Computed values

SrGa3Ge in I4mm by r2SCAN+rVV10 => mass density 5.79 g/cm^3, energy above the lowest-energy combination of other phases 41 meV/atom, cohesion energy 3.44 eV/atom, N(E_F) 0.23 per eV per atom
Y₃SbTe₂ in #164 by r2SCAN+rVV10 => average surface energy of the equilibrium crystal shape 0.61 J m⁻², area fraction of the dominant facet family in the Wulff shape 100 %, flatness of the equilibrium crystal shape 1.002, crystal elongation from the Wulff construction 1, sphericity of the equilibrium crystal shape 0.81, formation energy ΔE_f for a 5 nm crystallite -1.363 eV/atom
stannite copper cadmium tin selenide by HSE06 hybrid DFT => computed lowest direct bandgap 0.61 eV, computed E_gap with SO coupling 0.54 eV; vs measured: band gap = 0.89 eV (tetragonal), band gap = 0.96 eV (tetragonal)
La₁₂Ag₃MgGe₄S₂₈ in #143 by r2SCANh (remark: the magnetic order is undecided) => magnetic moment per atom 0.02 μ_B/atom
ErBiCl₆ in #5, (001)-oriented surface by r2SCAN+rVV10 (remark: 4f levels left out) => VBM depth below vacuum 8.01 eV
Cd₅Se₄S in #119 by r2SCAN meta-GGA => ε_∞ (r2SCAN) 6.35
Ba₂SrTi₂O₇ in #139 by r2SCAN meta-GGA => ε_∞ (r2SCAN) 5.06
AgZnGaS3 in I-42d, (110) surface by r2SCAN meta-GGA => surface energy γ 0.46 J m⁻²
SrCa3O4 in Pm-3m by the study of doping limits (r2SCAN, against HSE06's band edges) => n-type doping limit below the CBM 0.13 eV, E_F − E_V at the p-type doping limit 0.04 eV
KBa₂Bi₃O₉ in #164 by r2SCAN meta-GGA => atomic volume 16.0 Å³ per atom
kesterite Ag₂ZnGeS₄ in #82 by r2SCAN meta-GGA => hydrogenic donor ionization energy E_D 31.7 meV, hydrogenic donor radius 24.6 Å, static permittivity ε_s in the screened Coulomb potential of a point charge 9.2
NpNi₄As₂ in #136 by r2SCAN meta-GGA => highest magnetic moment on any atom 3.49 μ_B, saturation magnetic polarisation J_s 0.00 T, spin polarization ratio at the Fermi energy (absolute value) 0.00 %, energy of the lowest non-ferromagnetic order relative to the ferromagnetic state -30 meV per magnetic atom
In₃Se₄ in #166 by rev-vdW-DF2 => E_f -0.50 eV/atom
V12PtGe3 in Pmmm by r2SCAN meta-GGA => atomic volume 13.4 Å³ per atom
ThFe₄Co in #187, (101̄0)-oriented surface by r2SCAN meta-GGA => surface energy γ 1.90 J m⁻²
Sc₃GaO₆ in #148 by r2SCAN meta-GGA => mass density 4.39 g/cm^3, energy above the lowest-energy combination of other phases 11 meV/atom, cohesion energy 6.60 eV/atom
parkerite-type Ni₃Bi₂Se₂ by r2SCAN+rVV10 => E_f -0.25 eV/atom
La₃BiS₆ in #148 by r2SCAN meta-GGA => G 18 GPa, Young's modulus of elasticity 50 GPa
Sc₃SiN₂ in #194, (202̄1)-oriented surface by r2SCAN meta-GGA => surface energy γ 1.53 J m⁻²
AuGa₂ in #225 by r2SCAN meta-GGA => mass density 9.85 g/cm^3, energy above the lowest-energy combination of other phases -79 meV/atom, cohesion energy 3.26 eV/atom, N(E_F) 0.28 per eV per atom
CaAl₄ in #139, (110)-oriented surface by r2SCAN meta-GGA => surface energy γ 0.85 J m⁻²
Cu5Si2 in Cmcm by r2SCAN meta-GGA => atomic volume 12.5 Å³ per atom
HfTiAs in I4/mmm, (112) surface, slab: large by r2SCAN meta-GGA => meta-GGA (r2SCAN) adsorption energy for *F -3.068 eV
KNaLaNbO₅ in #129 by r2SCAN meta-GGA => ε_∞ (r2SCAN) 3.39